| Compound | Case | Method | Remark | d_avg of the bonds involved in the stretching mode [Å] | Cartesian harmonic force constant k coupling the two atoms along their bond [eV/Å²] |
|---|---|---|---|---|---|
| SiO2(101) (α-cristobalite, 4.9 single silanols/nm²) | band of the Si-O stretch of OH bonded to Hf and Si (one mode per cell) at the reacting site after the step O-HfCl3* + O → O-HfOCl2* + Cl (earlier: HfCl4 binds at O-H and loses Cl as HCl), 1.6 nm² cell | r2SCAN+rVV10 | the product may have lower forms | 1.684 | 17.4 |